compound & symmetry & theory & density [g/cm³] \\
\hline
Gd2NiO4 & I4/mmm & r2SCAN+U & 8.44 \\
CoGePt & #11 & r²SCAN & 13.1 \\